Calculated properties

compound; method; remark; surface reaction energy ΔE, each adsorbate in its own cell [eV]
surface reaction CH2_ads → CH_ads + H_ads on CoSi(100), Co/Si termination; optB88-vdW//rev-vdW-DF2; not checked against measurements; 0.24